First-principles data

Crystal & Case & Theory & Remark & Result \\
\hline
a-In–Ga–Zn–O with cation ratio In:Ga:Zn = 10:1:1 & In atom (with a share of the trapped electrons; neighbours O at 2.07, 2.14, 2.15 and 2.15 Å; nearest metal In at 2.95 Å; 4.33 Å from the defect) at interstitial H (charge -1; as a hydroxyl; nearest metals In at 2.4 Å, In at 2.5 Å, In at 2.7 Å, In at 2.9 Å and Ga at 3.2 Å) & r2SCAN ΔSCF & not checked against measurements; a learned potential made the glass; it may ionize in a larger cell; metals trap two of the electrons, and in HSE06 such forms are almost never as stable as charge +1; includes a lasting rearrangement of the glass; without the cell's charged background, about 0.2 eV higher per unit of positive charge & XPS chemical shift ΔEb of the In 3d level relative to its mean in the defect-free film 0.00 eV \\
amorphous SiO2 on amorphous InGaZnO4 (model 2) & In atom (bonded to 5 O at 1.99 to 2.39 Å; 4.2 Å from the defect's centre; 1.2 Å into the amorphous InGaZnO4 from the interface) at N on O's site with added H (charge +6; 0.2 Å into the amorphous InGaZnO4 from the interface) in a stack & HSE06 ΔSCF & atoms' shifts narrowly missed their lab check; one small model of the interface; includes a wider rearrangement of the stack; an unsure alignment & In 3d core-level shift with respect to the mean binding energy in the interior of a-InGaZnO₄ without the defect 1.49 eV \\